Mg2 Pb1 Sc1 (P4/mmm) (on the lattice of Mg2ScSn) was studied in HSE06 (remark: without LO-TO splitting), where its highest-frequency Γ mode without LO–TO splitting equals 272 cm⁻¹.